Computed values

1. a-InGaZnO4, Zn atom (neighbours O at 1.92, 1.98 and 2.14 Å; H at 1.64 Å; nearest metal Zn at 2.72 Å; 1.64 Å from the defect) at an O vacancy holding one H (charge -1; as H on metal; the missing O was bonded to 2 In, 1 Ga and 1 Zn; nearest metals In at 1.6 Å, In at 2.0 Å, Zn at 2.2 Å, Ga at 3.3 Å and Ga at 3.4 Å): r²SCAN (remark: not checked against measurements; a learned potential made the glass; metals trap two of the electrons, and in HSE06 such forms are almost never as stable as charge +1; without the cell's charged background, about 0.2 eV higher per unit of positive charge; with the core hole its sign may differ) Zn 1s XPS binding energy shift (initial-state approximation) referenced to the mean of all Zn sites in the defect-free film 0.42 eV, initial-state ΔBE(Zn 1s) vs. the same atom without the defect 0.62 eV